At the rev-vdW-DF2+U+SOC level, CoGa₂Se₄ in I-42m (+1.5% biaxial strain parallel to (001)) shows a maximum spin magnetic moment on a single atom of 2.523 μ_B and a max. abs. orbital moment on a single atom of 0.171 μ_B.

At the GGA-PBEsol level, Ba₂RuZnO₆ in Fm-3m (remark: not the ground state) shows a bulk modulus of 142 GPa.

According to GGA-PBEsol, Sr₂Ir₃Rh in R-3m (remark: without LO-TO splitting) has a highest Γ-point phonon frequency of 206 cm-1.

At the r²SCAN level, LaScSe₂ in P4/mmm shows a ρ0λ within the basal plane of 11.57 10⁻¹⁶ Ω m² and a product of resistivity and electron mean free path along the c direction of 10.90 10⁻¹⁶ Ω m².

At the TASK level, LuTaN2O in Fmm2 shows a conduction-band effective mass of 0.51 m_e.

At the HSE level, Ta₃Pd₂ in I4/mmm (+1% biaxial strain parallel to (001)) shows a cell volume per atom of 16.8 A^3/atom.

According to PBEsol+SOC, Hf₂SnS₆ in P-3m1 has a calculated band gap of 0.96 eV.

According to PET-OMat-S (machine-learned potential), BaCu₂As₂ in P4/nmm has an E_f of -0.50 eV atom⁻¹.

At the r2SCAN+rVV10 level, ReMo₂S₃Se₂Te in Cm shows an E_f of -0.61 eV atom⁻¹.

At the HSE level, Pd₂AuIn in P4/mmm shows a bulk modulus of 147 GPa.

At the CHGNet 0.3.0 (machine-learned potential) level, AgAlO₂ in P6₃/mmc (+1.5% biaxial strain parallel to (11-20)) shows a strain energy Es of 4.062 meV atom⁻¹ and a mean biaxial stress (tension positive) of 3.655 GPa.

At the r²SCAN level, Cs₂Li₂SSe in P4mm shows a cell volume per atom of 27.6 A^3/atom.

At the HSE level, rutile SnO₂ in P4₂/mnm (+0.8% [110] uniaxial strain) shows a mean strain normal to the load axis of -0.103 %.

According to GGA-PBEsol, Mg₂Hg₄S₃Se₃ in P2/m has a calculated band gap of 0.00 eV.

At the r²SCAN level, Ba₂CaTe₃ in P-3m1 shows a volumetric mass density of 4.828 g/cm^3, a mean NN distance of 3.386 angstrom, a lattice constant a of 4.830 angstrom, a unit-cell edge length c of 11.88 angstrom and a mean bond length between the Te site and its 6 nearest neighbours of 3.423 angstrom.

According to SevenNet-l3i5 (machine-learned potential), Li₂BaSrAs₂ in P-3m1 has an E_f of -1.02 eV atom⁻¹.